DFT results

crystal & theory & remark & thermochemical onset at 0 K [eV] \\
\hline
dipolar dissociation (DD) channel e⁻ + AsO$_2$H → H⁻ + [AsO$_2$]⁺ + e⁻ (gas phase) & ωB97M-V//ωB97X-D3(BJ) & not checked against measurements & 12.14 \\
gas-phase electron-impact dissociative ionization e + WCl$_5$ → WCl$_4$⁺ + Cl + 2e & CCSD(T)//ωB97X-D3(BJ) & not checked against measurements & 10.86 \\
SiH(NH$_2$)$_2$ + H⁺ + 2e⁻ channel in the electron ionization of gas-phase SiH$_2$(NH$_2$)$_2$ & r²SCAN-D4//ωB97X-D3(BJ) & not checked against measurements & 17.35 \\
gas-phase electron-impact dissociative ionization e + WH$_2$F$_4$ → WH$_2$F$_3$⁺ + F + 2e & r²SCAN-D4//ωB97X-D3(BJ) & not checked against measurements & 13.52 \\
gas-phase ion-pair formation e⁻ + SiH2Et2 → SiHEt2⁺ + H⁻ + e⁻ & ωB97M-V//ωB97X-D3(BJ) & not checked against measurements & 9.59 \\
gas-phase DI process e⁻ + MoF$_2$(NH$_2$) → 2e⁻ + MoF$_2$⁺ + NH$_2$ & B2GP-PLYP-D3(BJ)//ωB97X-D3(BJ) & not checked against measurements & 12.53 \\
gas-phase negative ion formation via e⁻ + RhHF$_2$ → RhF$_2$ + H⁻ & PBE0-D3(BJ)//ωB97X-D3(BJ) & not checked against measurements & 1.44 \\
gas-phase electron-impact dissociative ionization e + FeOBr → FeBr⁺ + O + 2e & PBE0-D3(BJ)//ωB97X-D3(BJ) & not checked against measurements & 12.29 \\